First-principles data

| Crystal | Symmetry | System | Functional | Position of filled surface states above the valence band edge [eV] | Offset of the empty surface band minimum below the bulk CBM [eV] | Azimuthally averaged tensile surface stress [N/m] |
|---|---|---|---|---|---|---|
| Mg2OSe | Pmmn, #59 | (1 0 0) surface plane, terminated by Mg2OSe over Mg2OSe | r2SCAN meta-GGA | 0.23 | 0.82 | 0.9 |